First-principles data

A surface In atom (bonded to 5 O, and to O of the adsorbate; 1.2 Å below the adsorbate-free surface's top heavy atom; In-O 2.09 to 2.48 Å, In-adsorbate O 2.12 Å) beside intact adsorbed HCOOH on hydroxylated bixbyite In$_{2}$O$_{3}$(111) substrate with 3.4 × 10¹⁴ bridging OH groups/cm² (areal coverage of 0.56 per square nanometer) was studied in r2SCAN on r2SCAN+rVV10 geometries (remark: at best metastable, as a reacted form is lower), where its ground-state partial charge on In from Bader analysis equals 1.94 e and its q$_{Bader}$(In) with the core hole (hole charge included) equals 2.37 e. In interstitial in hydrogenated amorphous silicon carbonitride (a-SiCN:H, 21 at.% H) (q = +2, ensemble mean over amorphous models, lowest-energy site in each) was studied in DFT-r2SCAN (remark: the glass is a bond-switching model; the guest binds to a flaw of the glass in some cells; charge or spin leaves the guest in some cells), where its Bader charge of In equals 0.94 e and its total magnetization equals 1 Bohr magnetons. An In atom (bonded to 2 C, and to F of the surface) of intact adsorbed InMe3 on fluorinated (-111) surface of monoclinic HfO$_{2}$ with 18.3 F atoms per nm² (areal coverage of 0.76 per square nanometer) was studied in r2SCAN on r2SCAN+rVV10 geometries (remark: the surface is metastable, as it has a lower form; partly dissociated, with a bond stretched by over 18%; at best metastable, as a reacted form is lower; a bond of the surface opens), where its ground-state partial charge on In from Bader analysis equals 1.31 e, its q$_{Bader}$(In) with the core hole (hole charge included) equals 1.68 e and its adsorbate Bader electron gain in the core-hole state (overstates charge transfer) equals 0.17.